Formula	Space group	Case	experiment	Functional	Remark	Result
NaYPO$_4$F	C2/m	-	-	DFT-r2SCAN	-	lattice parameter a 8.916 angstrom; b lattice parameter 6.936 angstrom; unit-cell parameter c 6.472 angstrom
Cu$_5$SbAs$_2$Se$_8$	P1	far configuration	-	optPBE-vdW	doubtful: it includes the strain energy of another functional's geometry	pairwise interaction energy ΔE$_{int}$ (positive = repulsive) -0.502 eV
Ba$_2$BiInSe$_5$	Cmc2$_1$	titanium-on-bismuth substitution, 25% Ti doping	undoped Ba2BiInSe5 (Cmc21): band gap 1.4 eV	DFT-HSE06	-	computed maximum bandgap in the neighbourhood of the Fermi energy 1.513 eV; computed energy separation between the highest filled and lowest empty states 1.513 eV; net spin magnetic moment per cell 1 μ_B; maximum local spin moment 0.898 μ_B
YNi$_2$Al$_2$	I4/mmm	-	-	DFT-HSE06	doubtful: it includes the strain energy of another functional's geometry	formation energy per atom -0.6 eV per atom
ordered Li$_2$TlAlSe$_{2.5}$S$_{1.5}$	P1	-	-	DFT-r2SCAN	doubtful: it includes the strain energy of another functional's geometry	alloy formation enthalpy from the I$\bar{4}$ parent compounds Li$_2$TlAlSe$_4$ and Li$_2$TlAlS$_4$ 3.488 meV per atom
PdPbF$_6$	R$\bar{3}$	bromine-on-fluorine substitution, 1 of 24 replaced	-	DFT-PBEsol	-	ΔE$_{sub}$ 1.6 eV
Al4NP3	Amm2	neutral Al vacancy (next to 4 P), 32-atom cell, from the pure elements	-	DFT-HSE06	doubtful: it includes the strain energy of another functional's geometry	formation enthalpy 4.7 eV
CdHg$_2$Zn$_3$Te$_6$	Cm	-	-	DFT (LDA)	-	computed maximum bandgap in the neighbourhood of the Fermi energy 0.250 eV; computed energy separation between the highest filled and lowest empty states 0.250 eV